Calculated properties

Crystal, Space group, Case, Method, (+/2+) charge transition level above the VBM [eV], (+/2+) charge transition level below the CBM [eV], (0/+) charge transition level above the VBM [eV], (0/+) charge transition level below the CBM [eV], (-/0) charge transition level above the VBM [eV], (-/0) charge transition level below the CBM [eV]
Ca5Ga6O14, Cmc21, "substitutional Mn on the Ga site, site multiplicity 8, Wyckoff letter b, coordinates 0.14, 0.15, 0.74", r²SCAN with HSE06 band edges, 1.59, 3.31, 2.37, 2.54, 3.73, 1.18